| compound | system | method | remark | result |
|---|---|---|---|---|
| gallium antimonide (GaSb) | substitutional Si on the Sb site (SiSb), charge -1, Td symmetry, local vibrational mode: the only one, 3-fold degenerate | r²SCAN | - | proportion of the vibrational mode's kinetic energy localised on the silicon of the defect 0.80; mode KE fraction on one Ga at 2.43 Å from defect Si (max. of 4 values) 0.05; fraction of the mode's kinetic energy on a Ga atom 2.43 Å from the defect's Si atom (2nd largest fraction among 4 such atoms) 0.05; fraction of the mode's kinetic energy on a Ga atom 2.43 Å from the defect's Si atom (3rd largest fraction among 4 such atoms) 0.05; fraction of the mode's kinetic energy on a Ga atom 2.43 Å from the defect's Si atom (4th largest fraction among 4 such atoms) 0.05 |
| rhombohedral LAO | Si–vacancy defect pair (SiAl–VAl), charge -2, C1 symmetry, local vibrational mode: the only one | r²SCAN | may lie within the host's longitudinal optical band | fractional contribution of a nearby oxygen atom to the kinetic energy of the mode (5th highest of 5 such contributions) 0.08; mode kinetic energy fraction on O at 1.78 Å from the defect's Si 0.06 |
| zinc selenide (ZnSe) | Li–Li defect pair (LiZn–LiZn), charge 0, Cs symmetry, local vibrational mode: the highest of 4 | r²SCAN | - | E_kin(atom)/E_kin(mode) for the defect Li closer to its nearest Se 0.95; higher of the kinetic energy distribution (KED) fractions for the 2 selenium atoms 2.37 Å from the defect's lithium 0.03; lesser of the fractional contributions to the mode kinetic energy from the 2 Se neighbours 2.37 Å away from the Li of the defect 0.03; θ from ⟨110⟩ of the mode eigenvector on the defect's Li with the shorter nearest-neighbor Se distance 0 ° |
| CuAu-type InGaAs2 | C–H defect pair (C_{As}–H_{i}), In and Ga in alternate (001) planes (the real alloy is mostly random), charge 0, Cs symmetry, local vibrational mode: the 2nd highest of 6, a bend or wag of H across its bond to C | r²SCAN | the structure may be metastable in r2SCAN | proportion of the vibrational mode's kinetic energy localised on the hydrogen of the defect 0.86; proportion of the vibrational mode's kinetic energy localised on the carbon of the defect 0.13; angle between the c axis and the displacement of the defect H atom 39 ° |